First-principles data

V_As–N complex near the interface of Al₂O₃ with As-terminated GaAs(001), 0.7 Å deep in GaAs, interface 1, top As-terminated GaAs(001)/Al₂O₃ interface by HSE06 (remark: one site in one model; this method missed its lab check) => isotropic 75As hyperfine parameter at the most spin-polarized atom in charge state +1 77.3 MHz
the aqueous cleavage of the Si-N bond of Si(OH)3-NH2 (a cluster model of silicon nitride) by HF2⁻, 4 further explicit waters, etchant at 1 mol/L, associative path by LC-ωPBE-D3(BJ)/SMD//B3LYP-D4 (remark: this method missed its lab check; the change with temperature is unreliable; ωB97M-V's Si-N barriers are far below those from measured etch rates) => log10 of the pseudo-first-order Eyring rate constant per bond in s⁻¹ at 80 °C and 1 mol/L etchant 7.3